Computed values

Crystal & System & Functional & Remark & IR intensity per cell with the field normal to the surface [km/mol] \\
\hline
α-cristobalite SiO$_2$(101) surface with 4.9 single silanol groups per nm² & band of the Si-O stretch of O bonded to Mo and Si (one mode per cell) at the reacting site after the step O-H* + Mo(NtBu)2(NMe2)2 → O-Mo(NtBu)2(NMe2)* + HNMe2, 1.6 nm² cell & DFT-PBEsol & not checked against measurements; the product may have lower forms & 310 \\